First-principles data

## interstitial Ru in amorphous WO$_3$, charge +3, Fermi level at mid-gap, mean over cells' lowest sites
DFT (r2SCAN) results
remark: not checked against measurements; a learned potential made the glass; the glass settled further in some cells
solution energy (against bulk Ru): -1.59 eV
solution energy (against a free Ru atom): -7.86 eV